Crystal & System & Functional & Remark & Result \\
\hline
CH3C(C)OH* → CH2C(C)OH* + H* on Cu(111) & - & RPBE//rev-vdW-DF2 & not checked against measurements & reaction energy with each species adsorbed separately 1.11 eV \\
180° ferroelectric domain wall lying in the (21-30) plane of wurtzite LiI & IDB*, kink density 1 per 2.5 cells, wall displacement via kink migration, εxx = εyy = -3% with z along the polar axis & r2SCAN+rVV10 & not checked against measurements; small changes of the gap are unreliable & calculated band gap (of a single domain, on the supercell's k-mesh) 5.0 eV; calculated band gap (with the walls, on the supercell's k-mesh) 5.0 eV; VBM position relative to the single-domain VBM 0.01 eV; CBO relative to a single domain 0.01 eV \\
SiH2(NHtBu)2 adsorbed on dried amorphous SiO2, with strained, exposed Si and 1.4 free OH per nm² & adsorbed without dissociation, 0.69/nm² & HSE06-D3//r2SCAN+rVV10 & the same calculation in r2SCAN+rVV10 missed its lab check; one small patch, and a learned potential made the glass; the surface is metastable, as it has a lower form & binding energy to the surface (negative if bound) -1.99 eV \\
lanthanum-doped HfO2 in the polar Pca2_1 phase, La on 6.25% of cation sites with compensating V_O on 1.56% of O sites & (001) layer biaxially strained by -3%, one Hf30La2O63 quasirandom cell, no configurational averaging & LDA & not checked against measurements & calculated band gap (counting any defect levels) 3.6 eV \\
the gas-phase dissociative electron attachment e⁻ + TeH(NHMe) → TeH + NHMe⁻ & - & B2GP-PLYP-D3(BJ)//ωB97X-D3(BJ) & not checked against measurements & thermochemical threshold Eth(0 K) 1.50 eV \\
a parallel bilayer of PtSe2 on ZrS2 in AbC BcA stacking & sites lettered from the bottom, anions in capitals, strained to a common lattice & r2SCAN+rVV10 & not checked against measurements & calculated band gap 0.7 eV \\
a Si dangling bond (backed by three Si) near the interface of ZrO2/SiO2 on Si(001) & 0.7 Å into the Si from interface 4, the lower (001) face of Si against SiO2 & r²SCAN & one site in one model; a lower electronic state wasn't relaxed; the same calculation in HSE06 failed its lab check & Hubbard U of the defect level, U_eff, with q = 0 as the middle charge state 0.74 eV \\
gas-phase electron-impact dissociative ionization SbCl3(NH3) + e⁻ → NH3⁺ + SbCl3 + 2e⁻ & - & PBE0-D3(BJ)//ωB97X-D3(BJ) & not checked against measurements & thermochemical threshold Eth(0 K) 10.45 eV \\